Computed values

According to r²SCAN, a (101)-oriented surface of D023-ZrGa3 (terminated by half a layer of Ga, with Ga, Ga and Zr beneath) has a surface energy of 1.3 J m⁻². At the r²SCAN level, a (001)-oriented surface of BaAg2Ge2 (space group I4/mmm, No. 139) (terminated by half a layer of Ba, with Ge beneath) shows a surface energy of 1.0 J m⁻². At the r²SCAN level, a (010)-oriented surface of La3InO6 (space group Cmc2_1, No. 36) (terminated by 2 O, with O and 3 La beneath) shows a surface energy of 1.4 J m⁻². According to r2SCAN+rVV10, the (110) surface of SnGeS3 (space group P21/c) (ending in Sn over S) has a surface energy of 0.3 J m⁻². At the r²SCAN level, a (103)-oriented surface of Ti2Cu (space group I4/mmm, No. 139) (Ti2Cu-terminated, with Ti2Cu beneath) shows a surface energy of 2.1 J m⁻². At the r²SCAN level, a (10-11)-oriented surface of 3R-calcium disilicide (Si-terminated, with Ca beneath) shows a surface energy of 1.0 J m⁻². According to r²SCAN, a (110)-oriented surface of Ba2ZnGe2OS6 (space group P-42_1m, No. 113) (terminated by half a layer of Zn, with 2 S beneath) has a surface energy of 0.5 J m⁻². According to r²SCAN, a (101)-oriented surface of TaVO5 (space group Pnma, No. 62) (O-terminated, with 2 O and V beneath) has a surface energy of 1.0 J m⁻².